Calculated properties

r2SCAN+rVV10 predicts that the (114) surface plane of tetragonal AgCuI₂ [I4̄2d] (remark: perhaps lowered by a distortion) has a specific surface energy of 0.25 J m⁻².